{"compound": "ordered Ga0.5Al1.5O3", "space_group": "R-3", "method": "DFT-PBE", "bulk modulus K [GPa]": 181}
{"compound": "cadmium chloride (CdCl2)", "system": "free-standing 2D crystal", "method": "DFT-PBEsol", "E_vac − E_CBM [eV]": 3.9}
{"compound": "indium gallium phosphide (InGa2P3)", "space_group": "Imm2", "method": "GFN1-xTB (tight binding)", "bulk modulus K [GPa]": 72}
{"compound": "inverse Heusler Mn2CoSi", "space_group": "F-43m", "method": "DFT (r2SCAN)", "mean density of states in a window of roughly ±0.2 eV centred on E_F [states/eV per atom]": 0.755, "average Fermi velocity [10⁵ m/s]": 3.234, "spin polarization ratio near the Fermi energy [%]": -50.16, "maximum local spin moment [Bohr magnetons]": 3.551}
{"compound": "InAlPAs", "space_group": "P3m1", "system": "-2.4% biaxial strain in the (0001) plane, other dimensions held", "method": "PET-OMAD-S (machine-learned potential)", "remark": "without LO-TO splitting", "highest-frequency Γ mode without LO–TO splitting [1/cm]": 412}
{"compound": "In3Al4As3Sb4", "space_group": "R3m", "method": "PET-OMAD-S (machine-learned potential)", "elastic stiffness coefficient c44 [GPa]": 21.43}
{"compound": "SSe5W3", "system": "free-standing 2D crystal, in-plane strain: +2%, biaxial", "method": "DFT-PBE", "remark": "doubtful", "ionisation energy [eV]": 5.2}
{"compound": "Ba2PbSn3O9", "space_group": "P4/mmm", "system": "at 10 GPa", "method": "DFT (r2SCAN)", "remark": "doubtful", "hole effective mass (harmonic mean over directions) [m_e]": 1.425}